Simulation summary

RPBE on rescaled r²SCAN geometries predicts that (111) cleavage with V replacing Al atoms at the fracture plane in Al (aluminum) [No. 225] (3.63 V atoms/nm² (1 per 4 primitive surface cells), charge-neutral supercell, cleaved between atomic layers 2.30 Å apart) (remark: not checked against measurements) has a change in the rigid work of separation per V atom (from the pure crystal's) of 0.46 eV, a peak traction (in rigid separation, estimated at r2SCAN's peak opening) of 12.8 GPa and a relative change in the peak traction (from the pure crystal's, estimated at r2SCAN's peak opening) of 18.2 %.
r²SCAN on rescaled PBEsol geometries predicts that (0001) cleavage with V replacing Co atoms at the fracture plane in Co (cobalt) [No. 194] (4.78 V atoms/nm² (1 per 4 primitive surface cells), charge-neutral supercell, cleaved between atomic layers 1.98 Å apart) (remark: not checked against measurements) has a change in the rigid work of separation per V atom (from the pure crystal's) of 0.00 eV, a peak traction (in rigid separation, estimated at PBEsol's peak opening) of 33.6 GPa and a relative change in the peak traction (from the pure crystal's, estimated at PBEsol's peak opening) of -3.4 %.